Cl6CrCs2Na (Fm-3m), double counting: following, kelvin: 600 by PBEsol+DMFT at 600 K => average long-lived magnetic moment of the Cr atoms from DMFT 3.0 Bohr magnetons